Computed values

Crystal; Space group; Theory; Result
ThGe2 (thorium digermanide); Cmmm; r2SCAN meta-GGA; DOS at the Fermi level (SOC included) 0.31 per eV per atom
ScNb3Sn2C2; P3m1; r2SCAN meta-GGA; DOS at the Fermi level (SOC included) 0.40 per eV per atom
Sc6SiBi2; P-62m; r2SCAN meta-GGA; DOS at the Fermi level (SOC included) 0.77 per eV per atom
double perovskite IrYbSr2O6; -; r2SCAN meta-GGA; DOS at the Fermi level (SOC included) 0.23 per eV per atom
Rh2Ni6W; C2/m; r2SCAN meta-GGA; "DOS at the Fermi level (SOC included) 0.92 per eV per atom; binding energy per atom relative to free atoms (SOC included) 5.09 eV per atom"
InPt2Ca2Ge3; Cm; r2SCAN meta-GGA; DOS at the Fermi level (SOC included) 0.35 per eV per atom
AuIrNi; P4/nmm; r2SCAN meta-GGA; DOS at the Fermi level (SOC included) 0.76 per eV per atom
Au4Zr3Ge4; Pm; r2SCAN meta-GGA; DOS at the Fermi level (SOC included) 0.18 per eV per atom